crystal	symmetry	theory	result
Ba2Au4Ga3Si	#115	DFT-r2SCAN	imaginary part of the interband dielectric function at 3 eV 6.7; imaginary part of the interband dielectric function at 5 eV 6.4
cobalt dititanate	#15	r2SCAN+U	hole effective mass along b 1.7 m0; hole effective mass at 7° from the c axis 1.8 m0; m_h* (7° from a*) 16 m0
KAg7Br12	#204	r2SCAN+rVV10	volume 26.7 Å^3/atom
Cs2RbTiF6	P-1	r2SCAN+U	mean Cs Bader volume 35.8 Å^3; mean Rb Bader volume 23.7 Å^3; mean Ti Bader volume 8.0 Å^3; mean F Bader volume 16.3 Å^3
LiBaBiSe3	#11	r2SCAN+rVV10 shifted to the HSE06 gap	theoretical absorption onset energy minus bandgap 0.24 eV; direct optical absorption onset E_onset at 10 μm⁻¹ 2.81 eV; direct absorption coefficient at 589 nm 0.26 per μm; limiting efficiency of a 0.5-micrometre-thick solar cell based on the direct absorption spectrum 16.1 %
WO(Se2O5)(SeO3)	#9	r2SCAN+rVV10	conduction-band effective mass 2.40 m0
ZrGeTe3Se	#36	r2SCAN+rVV10	first-neighbor distance r(Te–Se) 2.55 Å; first-neighbor distance r(Ge–Te) 2.67 Å; first-neighbor distance r(Zr–Se) 2.76 Å
LiBa2B5O10	P21/m	DFT-r2SCAN	theoretical direct band gap 5.79 eV